Simulation summary

r2SCAN+rVV10 gives BaCaSe2 [P4/nmm] a Ba 5p orbital occupancy per atom of 6.0, an occupied Ba 5p band centre relative to the VBM of -11.81 eV, a Se 4p orbital occupancy per atom of 5.4 and an occupied Se 4p band centre relative to the VBM of -1.13 eV.